Calculated properties

A neutral In vacancy in RhPd2In4 (I4/mmm) (28-atom cell, from the pure elements) was studied in DFT (r2SCAN), where its defect formation enthalpy ΔHf equals 1.22 eV. Within DFT (LDA), a two-dimensional (2D) nanosheet of Ga2TeS is found to have an EA of 4.28 eV. The (010) surface of SiGe (Fmmm, #69) (14.3 Å film, hydrogen-capped) was studied in BEEF-vdW, where its ionization potential (IP) equals 4.61 eV. Within TM, a neutral missing aluminum atom (v_Al) in ScInAl (P-6m2, #187) (36-atom cell, from the pure elements) (remark: doubtful: it includes the strain energy of another functional's geometry) is found to have a defect formation enthalpy ΔHf of 0.69 eV. As substituting for Se (site 1 of 2) in a sheet of In2SSe2 (1 in 8) was studied in LAK (remark: doubtful), where its EA equals 4.83 eV. The (100) surface of MgMo2Si2 (P4/mbm, #127) (13.2 Å film) was studied in HSEsol, where its electron work function equals 4.26 eV. Within DFT (r2SCAN), a neutral selenium-on-tellurium antisite (Se_Te) in Pb4Se3Te (I4/mmm, #139) (32-atom cell) is found to have a calculated largest energy gap near the Fermi level of 0.574 eV and a calculated energy gap between occupied and unoccupied states of 0.574 eV. Within r2SCAN+SOC, the (010) surface of Au4InSn2 (Pbam, #55) (10.4 Å film) (remark: doubtful: it includes the strain energy of another functional's geometry) is found to have a surface formation energy of 0.64 J/m². Na2LiAu3C6 (R32, #155) was studied in sX-LDA, where its calculated bandgap energy equals 2.53 eV. Within DFT (r2SCAN), a niobium-on-titanium substitution (Nb_Ti) in BaSrTiSe4 (P21/m, #11) (1 in 4) is found to have a ΔE_sub of 1.93 eV. Within DFT-PBEsol, Se substituting for S in Y8BTe4S3 (R-3m) (1 in 6) is found to have an electronic DOS in a window of about ±0.4 eV centered on the Fermi energy of 0.331 states/eV per atom. LaTlSeTe (R3m) was studied in PET-MAD-S 1.6 (machine-learned potential), where its frequency of the lowest Γ-point optical mode (negative values denote imaginary frequencies) equals 35.80 cm^-1.